Computed values

Formula	Symmetry	System	Method	Defect formation energy [eV]
Mg2Sc6CO	Fm-3m, No. 225	neutral O vacancy (V(O)), 40-atom supercell, referenced to the pure elements	r2SCAN+D3(BJ)	7.0